monoclinic TaSe3(001) on top of SiO2(100) [I-42d] by r²SCAN+rVV10 → shortest film–substrate distance 3.31 Å, interfacial dipole shift 0.10 eV
cubic BAs(100) on top of tetragonal LaOCl(001) by r²SCAN+rVV10 → shortest film–substrate distance 2.13 Å
Cmcm CaPtO3(010) on R-3m YOF(0001) by r²SCAN+rVV10 → shortest film–substrate distance 2.47 Å, interfacial dipole shift -0.27 eV
tetragonal NbAs(001) on top of cubic ZnSe(100) by r²SCAN+rVV10 → shortest film–substrate distance 2.66 Å, interfacial dipole shift -0.70 eV
cubic Cr(111) on top of hexagonal Ti2AlC(0001) by r²SCAN+rVV10 → shortest film–substrate distance 2.50 Å
trigonal AlPO4(10-10) on top of trigonal GeO2(10-10) by r²SCAN+rVV10 → shortest film–substrate distance 1.71 Å
orthorhombic Mo2C(010) on top of orthorhombic Bi2Al4O9(001) by r²SCAN+rVV10 → shortest film–substrate distance 1.91 Å, interfacial dipole shift 0.76 eV
Pm-3n W(111) on R-3m KHoS2(0001) by r²SCAN+rVV10 → shortest film–substrate distance 3.46 Å, interfacial dipole shift 2.61 eV
Fd-3m ZnAl2O4(111) on P3121 GeO2(10-10) by r²SCAN+rVV10 → shortest film–substrate distance 1.80 Å
I4/mmm MoSi2(001) on F-43m BAs(100) by r²SCAN+rVV10 → shortest film–substrate distance 2.02 Å, interfacial dipole shift -0.11 eV
orthorhombic BaTiO3(100) on top of tetragonal SrO2(001) by r²SCAN+rVV10 → shortest film–substrate distance 1.93 Å, interfacial dipole shift 0.38 eV
hexagonal Pd2Si(10-10) on top of cubic K2O(110) by r²SCAN+rVV10 → shortest film–substrate distance 1.63 Å, interfacial dipole shift 2.67 eV
tetragonal NbAs(001) on top of tetragonal ZrGeO4(001) by r²SCAN+rVV10 → shortest film–substrate distance 2.45 Å, interfacial dipole shift 0.01 eV
P213 PtAl(111) on P-3m1 CaMg2Sb2(0001) by r²SCAN+rVV10 → shortest film–substrate distance 2.66 Å, interfacial dipole shift 1.92 eV
orthorhombic BaPd(010) on top of 4H SiC(0001)A by r²SCAN+rVV10 → shortest film–substrate distance 2.09 Å, interfacial dipole shift -3.06 eV
cubic MnSe(100) on top of cubic Si(100) by r²SCAN+rVV10 → shortest film–substrate distance 2.46 Å